DFT results

Task: estimate the r2SCAN+SOC + a Boltzmann size-effect model result for fluorite-type AuGa2 (averaged over orientations, single crystal with fully diffuse surfaces) (remark: not checked against measurements; its bulk resistivity comes from a calculation that missed its lab check).
Answer: thin-film resistivity at 295 K and 5 nm thickness 21.9 micro-ohm cm, thin-film resistivity at 295 K and 10 nm thickness 16.6 micro-ohm cm, thin-film resistivity at 295 K and 20 nm thickness 13.7 micro-ohm cm and thin-film resistivity at 295 K and 50 nm thickness 12.1 micro-ohm cm

Task: estimate the r2SCAN + a Boltzmann size-effect model result for CaP2Pd2 (No. 139) ((110) top surface, current in that plane and perpendicular to [1-11], single crystal with fully diffuse surfaces) (remark: not checked against measurements; its bulk resistivity comes from a calculation that missed its lab check).
Answer: thin-film resistivity at 295 K and 5 nm thickness 40.5 micro-ohm cm, thin-film resistivity at 295 K and 10 nm thickness 33.0 micro-ohm cm and thin-film resistivity at 295 K and 20 nm thickness 29.1 micro-ohm cm